{"compound": "Ir", "space_group": "Fm-3m", "system": "cleavage through a sheet of Mg on Ir sites in the (111) plane, 3.91 Mg per nm² or 1 per 4 primitive cells of the plane, neutral cell, cut between atomic planes 2.22 Å apart", "method": "RPBE on rescaled r²SCAN geometries", "remark": "the same calculation in r2SCAN missed its lab check", "change in relaxed work of separation per Mg atom (bulk-to-surface segregation energy, negative if embrittling) [eV]": -0.25, "relative shift of the relaxed separation work from the pure-crystal value [%]": -3.7}